Computed values

Compound & Symmetry & Functional & Remark & Formation energy [eV per atom] \\
\hline
Mg2SeI2 & P-3m1 & r2SCAN+D3(BJ) & - & -1.45 \\
KLa2RuO6 & C2/m & LAK & not the ground state; doubtful: it includes the strain energy of another functional's geometry & -2.65 \\